Simulation summary

compound, symmetry, method, capacity for Na of the first step of oxidation [mAh/g], capacity for Na of the first step of reduction [mAh/g]
Na3GdBr6, R-3, r2SCAN+rVV10, 114, 19